Simulation summary

TM run on LaCoPdP2(110) slab [P4/nmm], 4.1 Å slab finished: WF = 3.4 eV
r2SCAN run on RbKMgSnTe4 [I222] finished: average distance from Rb to its 10 nearest neighbors = 3.750 Å